Calculated properties

Compound, Space group, Case, Functional, "Distance from Ge to its nearest atom (at the core, charge -1) [Å]", "Löwdin charge of Ge (at the core, charge -1) [e]", Distance of its best site from the core's centre (charge -1) [Å], Excess Voronoi volume of its best site in the clean core (charge -1) [%]
AlN, P63mc, "Ge_Al at an a-type edge threading dislocation, Burgers vector 1/3⟨11-20⟩, line along [0001], glide plane (1-100), core structure: 4 ring, one defect per 10.0 Å of line", r²SCAN, 1.87, 0.75, 2.5, 12.4